First-principles data

Calculations on Mg interstitial in a-Al3O3N (charge +2, mean over cells) with HSE06 on r²SCAN geometries (remark: not checked against measurements; a learned potential made the glass; a lower path may be missing) yield a barrier to diffuse 10 Å from its lowest-energy site of 2.52 eV.